PtSe2Cl6 (P-1) by HSE06+D3(BJ) -> calculated bandgap 3.0 eV
CaO₂ (Immm, #71), at 2.5 GPa by GLLB-SC -> calculated bandgap 4.3 eV
HfRhIrSn (F-43m, #216) by PBEsol -> calculated bandgap 0.0 eV
WCu₂Ni (Pmmm, #47), on the lattice of WPt2Ni by SOGGA -> calculated bandgap 0.0 eV
KLi₂SbS₄ (I-42m, #121) by AK13 -> calculated bandgap 3.0 eV
H₂HgF₄ (C2/m, #12), at 1.5 GPa by PBE0 -> calculated bandgap 5.1 eV
In₂AlBi₃ (Cm, #8) by HSE12s+SOC -> calculated bandgap 0.0 eV
Fe₂MnCo₅Al₄ (I4/mmm, #139) by PBEsol+DMFT -> calculated bandgap 0.0 eV
ZrSi2 (Cmcm) by MS-B86bl -> calculated bandgap 0.0 eV [observed: band gap = 0 eV (metallic, no gap)]
ordered Ba₀.₅Sr₀.₅ICl (R3m, #160) by rev-vdW-DF2 -> calculated bandgap 4.1 eV
K₂AgI₂Br (Immm, #71), on the lattice of K2NaI2Br by PBEsol+D3(BJ) -> calculated bandgap 2.0 eV
CdZnSnSe₄ (I-4, #82), +2% biaxial strain in the (001) plane by r2SCAN+D3(BJ) -> calculated bandgap 1.3 eV
Sr₄PbTeSe₄ (I4/m, #87) by optB86b-vdW -> calculated bandgap 1.9 eV
nine-layer rhombohedral BaRuO₃, +1.6% uniaxial strain along [0001] by r2SCAN+SOC -> calculated bandgap 0.0 eV
SrLaAgCu (F-43m, #216) by MGGAC -> calculated bandgap 0.0 eV
YScCSe (P-6m2, #187) by MS1 (remark: doubtful: so small a gap may close between the k-points) -> calculated bandgap 0.1 eV
ordered In₀.₇₅Al₀.₂₅P₀.₇₅Sb₀.₂₅ (R3m, #160) by HISS -> calculated bandgap 1.3 eV
NiIn₂ (Fm-3m, #225) by HSE06 -> calculated bandgap 0.0 eV
CuAgSn (R-3m, #166) by r2SCAN+SOC -> calculated bandgap 0.0 eV
InAl3P4 (P-4m2) by HSE06 -> calculated bandgap 2.2 eV
BeCd4Se5 (I-4) by HSE06 -> calculated bandgap 2.0 eV
BeAg₂SnSe₄ (I-4, #82) by SOGGA -> calculated bandgap 0.4 eV
Sr2AlNbO6 (Fm-3m), +3% biaxial strain in the (111) plane, other dimensions held by HSE06 -> calculated bandgap 4.4 eV
Ag₂AlBSe₄ (I-4, #82) by HSE06 -> calculated bandgap 2.4 eV